Computed values

Crystal	Symmetry	System	Method	Remark	Result
orthorhombic Sb2Se3	-	H_i defect	hybrid DFT (HSE06)	a lower state may be missing	(+/-) CTL above the VBM 1.03 eV; (+/-) CTL below the CBM 0.41 eV
uncovered W(100) substrate	-	one impact of a neutral 8 eV He atom, normal incidence, impact parameters 1.29 and 1.64 Å to two top-layer W atoms, slab at 0 K, depth measured from the topmost host atom, positive inward	r²SCAN molecular dynamics	one trajectory, not a mean	projectile–nearest-atom separation at 0.7 fs 3.52 Å; projectile–nearest-atom separation at 4 fs 2.92 Å; projectile–nearest-atom separation at 7.4 fs 2.36 Å; projectile–nearest-atom separation at 10.9 fs 1.85 Å; projectile–nearest-atom separation at 14.9 fs 1.49 Å; projectile–nearest-atom separation at 20.6 fs 1.55 Å
single gold adatom on the hydrogen-terminated (111) surface of silicon (one hydrogen atom per top-layer atom)	-	including reactions with the surface	HSE06+D3(BJ)//r²SCAN+rVV10	the same calculation in r2SCAN+rVV10 missed its lab check; it reacts with the surface, and a lower structure may well be missing	E_b = E_slab + E_atom − E_slab+atom 1.28 eV
Al(111) (clean surface)	-	ordered monolayer of the thiol C12H10S (R-SH → RS* + ½ H2, R = biphenyl-4-yl), packing density 3.63 molecules/nm², 1 per supercell	optB88-vdW on rev-vdW-DF2 geometries	not checked against measurements; a thicker slab binds a little more weakly	energy change per molecule on reaction of the gas with the uncoated surface (negative if energy is released) -2.12 eV
aqueous cleavage of the Si-H bond of SiH(NH2)2-H (a cluster model of hydrogen-rich nitride or polysilazane) by F⁻	-	explicit solvation by 3 further H2O, 1 mol dm⁻³ etchant, by an associative mechanism	ωB97M-V/SMD//B3LYP-D4	this method missed its lab check	overall free-energy barrier ΔG‡ (25 °C, largest climb from the reactants or any earlier minimum) 88.9 kJ mol⁻¹; log10 of the Eyring rate constant per bond (s⁻¹) at 25 °C and 1 M etchant -2.8; Eyring log(k_2/M⁻¹ s⁻¹) per bond at 25 °C and infinite dilution -2.8
amorphous HfO2 with 6.7 OH/nm²	-	reaction O-H* + ZnEt2 → O-ZnEt* + C2H6 (first ligand exchange), 1.19 nm² surface cell	RPBE//r²SCAN+rVV10	r2SCAN+rVV10 missed its lab check on barriers; one patch of a glass that a learned potential made	activation barrier relative to the adsorbed state 0.23 eV; energy of the transition state above the separated reactants 0.83 eV; reverse barrier height with respect to the products in their adsorbed state 1.64 eV; effective energy barrier including the desorption step (largest climb from any state to any later state) 0.83 eV
IrO2	P42/mnm, no. 136	interstitial N diffusion, ground state N on an O site with the O atom pushed out, 1 bar each of NH3 and H2, dilute limit, no compound formation	RPBE + harmonic transition-state theory on rescaled r²SCAN geometries and vibrations	not checked against measurements	log10 permeability in atoms/(m·s) at 100 °C -70.5; log10 permeability in atoms/(m·s) at 400 °C -28.3; log10 permeability in atoms/(m·s) at 800 °C -8.6
amorphous In-Ga oxide (In:Ga = 1:2)	-	O atom (bonded to 1 In and 2 Ga; 3.76 Å from the defect) at an O vacancy holding two H (charge +2; as one H on metal and a hydroxyl; the missing O was bonded to 2 In and 1 Ga; nearest metals Ga at 1.9 Å, In at 2.7 Å, Ga at 3.0 Å, Ga at 3.2 Å and In at 3.4 Å)	DFT (r2SCAN)	not checked against measurements; a learned potential made the glass; without the cell's charged background, about 0.2 eV higher per unit of positive charge; with the core hole its sign may differ	ΔE_B(O 1s, initial state) with respect to the pristine-film O average 0.49 eV; O 1s BE shift (initial state only, same atom, defective minus pristine) 0.37 eV
interstitial Ag atom in amorphous hydrogenated silicon nitride, a-SiN:H, containing 20 at.% H	-	charge q = -1, E_F − E_VBM = E_g/2, mean of the per-cell minimum-energy sites	PBEsol on r²SCAN geometries	not checked against measurements; the glass is a bond-switching model	solution energy with respect to elemental bulk Ag 1.95 eV; solution energy relative to an isolated Ag atom -1.14 eV
Ir(111)-(2×2) with 0.25 ML of O in fcc sites	-	intact adsorbed SiCl2, surface coverage 0.98 nm⁻²	r²SCAN on r²SCAN+rVV10 geometries	a bond of the surface opens	work function (WF) of the surface with the adsorbed species 5.87 eV
carbon interstitial close to the amorphous Al2O3/amorphous InGaZn4O7 interface	-	1.8 Å into amorphous InGaZn4O7 from interface 1, bonded to 3 O at charge +4 and to 1 O + 2 Zn at charge 0	TASK	one site in one model; one charge is only metastable; the glass itself may hold the carrier; not converged with the cell's size; its depth differs with its charge; the same calculation in HSE06 missed its lab check	trap energy E_T − E_V for the +4/+3 transition, with respect to the a-InGaZn4O7 valence band 2.47 eV; trap energy E_T − E_V for the +2/+1 transition, with respect to the a-InGaZn4O7 valence band 2.94 eV; trap energy E_T − E_V for the +2/0 transition, with respect to the a-InGaZn4O7 valence band 2.59 eV
amorphous In-Ga-Zn oxide (In:Ga:Zn = 3:1:1)	-	O atom (bonded to 2 In, 1 Ga and 1 Zn; 3.98 Å from the defect) at interstitial H (charge +1; as a hydroxyl; nearest metals Ga at 2.4 Å, In at 2.6 Å, Ga at 2.6 Å, In at 2.9 Å and In at 2.9 Å)	DFT (r2SCAN)	not checked against measurements; a learned potential made the glass; without the cell's charged background, about 0.2 eV higher per unit of positive charge; with the core hole its sign may differ	ΔE_B(O 1s, initial state) with respect to the pristine-film O average 0.13 eV; O 1s BE shift (initial state only, same atom, defective minus pristine) 0.07 eV
adsorbed CF4 on a hydroxylated rutile SnO2(110) slab with 4.7 terminal OH and 4.7 bridging OH per square nanometre	-	associative (non-dissociative) adsorption at 0.78 nm⁻²	RPBE-D3//r²SCAN+rVV10	not checked against measurements; depends on the slab's thickness	E_slab+ads − E_slab − E_ads,free -0.14 eV
4H-SiC	-	Ru_Si defect, polytype: 4H, site: Si (hexagonal), charge: +1, unpaired electrons: 1, defect conc.: 1E20/cm³, free-carrier scattering: not included	HSE06 (partly with r²SCAN force constants) + T-matrix and Boltzmann transport	the same calculation in r2SCAN missed its lab check on dopants that give free carriers; the defect's scattering is probably a little low; leaves out scattering by the defect's spin or reorientation; rough, as its electronic state depends on the k-points; the force constants are rough	mode-averaged phonon-defect scattering rate at ν = 2 THz 0.86 ns⁻¹; mode-averaged phonon-defect scattering rate at ν = 3 THz 9.5 ns⁻¹; mode-averaged phonon-defect scattering rate at ν = 4 THz 250 ns⁻¹; mode-averaged phonon-defect scattering rate at ν = 6 THz 160 ns⁻¹; mode-averaged phonon-defect scattering rate at ν = 8 THz 75 ns⁻¹; mode-averaged phonon-defect scattering rate at ν = 12 THz 88 ns⁻¹
thermal ALD of Ru on Ru(0001) from Ru(hfac)2(CO)2, then AlH3(N(CH3)3)	-	doses: 10 Pa for 2 s then 100 Pa for 10 s, with 5 s purges, hfac: hexafluoroacetylacetonate	a mean-field microkinetic model on r²SCAN+rVV10//rev-vdW-DF2 (worse than guessing on published processes)	this model missed its lab check; the model has no sink for the precursor's carbon, so any that stays limits growth; no growth of Ru, with solid AlF3 favoured; that may be false, as this functional puts deposition too far uphill	net growth per cycle (GPC) of Ru at 100 °C 0.00 atoms/nm²
AlN	-	Mo_Al defect, charge 0, spin 1/2, about Cs symmetry, nucleus: Al with 4 N at 1.88 to 1.89 Å, 3.13 Å from the atom with the most spin, mean of 2 alike	PBEsol on HSE06 geometries	the ground state is unsure	e²qQ/h of ²⁷Al -2.20 MHz; spin density integrated over the atom's Voronoi cell 0.007 electrons
NbAl3	I4/mmm	(101) surface, D022 structure, 17.5 Å slab, with a stepped cut in a cell of 5.07 × 7.42 Å at 73°, for the Al atom 0.75 Å below the outermost atom	DFT (r2SCAN)	r2SCAN probably overstates the clean faces' magnetism	partial charge from Bader analysis 0.11 e; shortest Al-Al interatomic distance 2.67 Å; atomic magnetic moment 0.00 Bohr magnetons
Al adatom on Rh(211) precovered with 5.6 Al atoms per nm²	-	surface cell area 1.78 nm²	rev-vdW-DF2	this method missed its lab check on clean surfaces	formation energy referenced to solid Al -1.40 eV
wurtzite Al0.75Sc0.25N with 2.08% Mg and 2.08% Hf on the cation sublattice	-	zero external stress, single Al34Sc12HfMgN48 SQS cell, concerted ferroelectric switching via layered hexagonal geometry	HSE06 on r²SCAN+rVV10 geometries	not checked against measurements	ferroelectric switching energy barrier 105.0 meV per formula unit
amorphous InGaZnO4 with a surface OH density of 6.9 nm⁻²	-	reaction OH* + EtOH → OEt* + H2O (surface group's replacement), 1.16 nm² supercell	r²SCAN+rVV10	one patch of a glass that a learned potential made; charges from the smooth valence density	transition-state Bader charge of the reacting hydrogen atom 0.70 e
the reaction ScI3* → ScI2* + I* on Al/Sc-terminated Al3Sc(111) precovered with 3.4 CH3CH(CH2)CH3 per nm²	-	1.16 nm² cell	rev-vdW-DF2	this method missed its lab check on clean surfaces' barriers; the barrier may be too high, as the path starts above the reactants' lowest state; the saddle has no imaginary mode on a rigid slab; the layer rearranges into a higher form than its reference, and a lower one may exist; any barrier to entering the layer is left out	TS energy vs. gas-phase reactant -0.78 eV
Ti5Si3	P63/mcm, no. 193	Br at a vacancy trap on the Si sublattice, 9 Ti and 2 Si around the Br atom, energy to form the vacancy counted, Br2 gas as the Br source, removed Si placed in a pure Si reservoir	PBEsol on rescaled r²SCAN geometries	not checked against measurements	solution energy E_sol excluding zero-point energy 1.61 eV; solution energy including r2SCAN zero-point energy 1.63 eV
solid Ba(C5Me5)2(C4H13N3) (C4H13N3 has SMILES NCCNCCN)	-	molecular crystal, C2/c, Z = 4 (primitive cell), ordered model of the disordered structure	PBE0-D4//rev-vdW-DF2	the same calculation in rev-vdW-DF2 missed its lab check on differences between like compounds	Δ_subH at 298 K 143.1 kJ mol⁻¹
monoclinic ZrO2	-	V_O–Mg_Zr, charge -1, spin 1/2, on the O site with 3 Zr at a mean 2.09 Å, about C1 symmetry, nucleus: Zr with 6 O at 2.05 to 2.26 Å, 3.43 Å from the atom with the most spin	DD-PBE0 on HSE06 geometries	not checked against measurements	quadrupole interaction constant eQV_zz/h for zirconium-91 -44.6 MHz
gas-phase oxidative addition Rh(MeCp) + CH3OH → RhH(CH3O)(MeCp)	-	-	transition-state theory with Eckart tunneling on r²SCAN-D4//ωB97X-D3(BJ)	the same calculation in ωB97M-V missed its lab check on rates; needs a change of spin, so may be far slower; another path, which needs no crossing of spins, may set the rate; may be far slower at low pressure	log10 k (k in cm³ molecule⁻¹ s⁻¹, 100 °C, singlet path, high-pressure limit) -9.8; log10 k (k in cm³ molecule⁻¹ s⁻¹, 200 °C, singlet path, high-pressure limit) -10.8; log10 k (k in cm³ molecule⁻¹ s⁻¹, 300 °C, singlet path, high-pressure limit) -11.6; log10 k (k in cm³ molecule⁻¹ s⁻¹, 400 °C, singlet path, high-pressure limit) -12.1
gas-phase dissociative electron attachment e⁻ + Te(NHMe)(NEtMe) → Te(NEtMe) + NHMe⁻	-	-	CCSD(T)//ωB97X-D3(BJ)	not checked against measurements	thermochemical onset at 0 K 1.61 eV
the gas-phase insertion Ta(CH3)3Cl2 + SiCl2 → Ta(SiCl2CH3)(CH3)2Cl2	-	-	PW6B95-D3(BJ)//ωB97X-D3(BJ)	the same calculation in ωB97M-V missed its lab check on transition metals' reaction enthalpies	Δ_rH(298 K) -170.0 kJ mol⁻¹
HfSiO4	I41/amd	Si on Hf's site next to Si on Hf's site, charge +3, C1 symmetry, atom: the other of the defect's two Si, with 4 O as neighbours	DFT (r2SCAN)	further local modes may be missing	single-atom spring constant k_max along the stiffest direction with all other atoms clamped 57.7 eV/Å²; middle eigenvalue of the on-site force-constant matrix with all other atoms held fixed 42.9 eV/Å²; lowest eigenvalue of the single-atom Hessian (all other atoms frozen) 32.2 eV/Å²
α-cristobalite SiO2(101) with a single-silanol surface concentration of 4.9 × 10¹⁴ cm⁻²	-	reaction O-InMe(dmp)* + H2O → O-In(OH)(dmp)* + CH4 (co-reactant's ligand exchange; following O-H* + InMe2(dmp) → O-InMe(dmp)* + CH4; the grafted In is bonded to one O of the surface; dmp = 3-dimethylaminopropyl), 1.63 nm² supercell	r²SCAN+rVV10	-	highest occupied orbital energy E_HOMO of the unreacted slab (vacuum level at zero) -5.78 eV; slab ε_LUMO referenced to the vacuum level (before reaction) -1.01 eV; transition-state shift in the cell's outward dipole with respect to the surface before the reaction step 0.21 e Å
solid Cr(C10H9)2 (C10H9 has SMILES Cc1ccc2cccc[c-]12)	-	4 formula units per primitive cell of the P21/c molecular crystal	r²SCAN+rVV10//rev-vdW-DF2	the same calculation in rev-vdW-DF2 missed its lab check on differences between like compounds	E_sub (no ZPE or thermal corrections) 129.8 kJ mol⁻¹; ΔH_sub(298 K) estimated as ΔE_static − 2RT 124.9 kJ mol⁻¹
monoclinic Ga2O3	-	Mg_Ga–Mg_Ga, charge 0, spin 1, on the Ga site with 4 O at a mean 1.84 Å and the Ga site with 6 O at a mean 2.00 Å, about C1 symmetry, nucleus: O with 1 Ga at 1.88 Å and 2 Mg at 1.97 to 2.08 Å, with the most spin	hybrid DFT (HSE06)	-	p contribution to the site's PAW-sphere spin magnetisation 0.645 electrons
Hf on Si's site near the interface of Hf0.5Zr0.5O2/SiO2 on Si(001)	-	0.1 Å into the amorphous Hf0.5Zr0.5O2 from interface 2, the first interface of SiO2 with Hf0.5Zr0.5O2, at a site bonded to 4 O	TASK	one site in one model; shallow levels aren't counted	q for all E_F within the Si band gap 0.00 e